Crystal & Space group & System & Functional & Mean NN distance [Å] & Film thickness (nucleus to nucleus) [Å] & Minimum atomic pair distance r$_{min}$ [Å] \\
\hline
NbVO5 & Cm & (010) surface, 9.2 Å film & PBEsol & 1.739 & 8.453 & 1.589 \\
rock salt MgSe & - & (001) facet, film thickness 10.9 Å & r2SCAN & 2.671 & 8.402 & 2.615 \\
SnIn$_{2}$SiO$_{7}$ & Cm, #8 & (010) facet, film thickness 13.3 Å & PBEsol & 1.839 & 12.74 & 1.604 \\
PdNiTe4 & C2/m & (010) surface, 4.0 Å film & PBE & 2.494 & 2.006 & 2.461 \\
GeSiO4 & P21/c & (001) surface, 9.3 Å film & PBEsol & 1.732 & 8.796 & 1.639 \\
InAgY & I4mm, #107 & (110) facet, film thickness 9.9 Å & PBE & 2.998 & 7.596 & 2.926 \\
MoWN$_{2}$ & P3m1, #156 & (11$\bar{2}$0) facet, film thickness 7.3 Å & PBEsol & 1.975 & 6.162 & 1.921 \\
ZnCdS$_{2}$ & R3m, #160 & (11$\bar{2}$0) facet, film thickness 3.9 Å & PBEsol & 2.297 & 2.548 & 2.240 \\